Calculated properties

Ga2InAgLa (Imm2) by r2SCAN meta-GGA -> crystallographic density Dx 7.484 g/cc, unit cell dimension a 4.366 Å, cell length b 4.428 Å, mean distance between the silver site and the 5 closest atoms 2.662 Å
InCuSiS4 (I-4) by AM05 -> average electron effective mass 0.29 m_e
HfTaTiSi6 (P2) by r2SCAN meta-GGA -> λ 0.268, electronic mean free path ℓ at 300 K 14.67 nm
ZnZr2Cd2 (I4/mmm) by DFT (PBEsol) -> (ρλ)_c 44.23 10⁻¹⁶ Ω m²
CdScLaMg (F-43m) by HSE06 hybrid DFT -> electronic density of states near the Fermi level (within about 0.2 eV) 0.858 states/eV per atom, average Fermi velocity 3.154 10⁵ m/s, arithmetic mean of the Voigt and Reuss shear moduli 26.40 GPa, Young's modulus (Voigt–Reuss–Hill average) 67.22 GPa, C11 66.51 GPa, C12 40.84 GPa
Pd4Y3LaO10 (Pm) by r2SCAN meta-GGA -> average electron effective mass 1.41 m_e
SnBa2S4 (Ama2) by DFT (PBEsol) -> enthalpy of formation -1.48 eV per atom
AlKTe2 (C2) by DFT (PBEsol) -> mean distance between the tellurium site and the 2 closest atoms 2.623 Å
ZrTaC2 (P-6) by r2SCAN meta-GGA -> electronic density of states near the Fermi level (within about 0.4 eV) 0.471 states/eV per atom
Mo2CuRh (Pmm2) by mBEEF -> computed energy gap 0.00 eV
Ba2RuInO6 (Fm-3m) by HSEsol (remark: not the ground state) -> lowest zone-center optical phonon frequency (negative if imaginary) 76.87 1/cm
Ag2AuPt3Pd4La2 (Pm) by r2SCAN meta-GGA -> average nearest-neighbor distance around Pt (CN = 6) 2.703 Å, average nearest-neighbor distance around Au (CN = 6) 2.718 Å